Computed values

Formula	Space group	Method	Static dielectric constant
InSc₃N₄	Pmm2	DFT (PBE)	27